{"compound": "zinc-blende ZnS", "space_group": "F-43m", "system": "Al on Zn's site, charge +1", "method": "r²SCAN", "Bader charge of S (mean over 4 atoms 2.3 Å from the defect's centre) [e]": -1.17, "Bader charge of Zn (mean over 11 atoms 3.8 Å from the defect's centre) [e]": 0.94}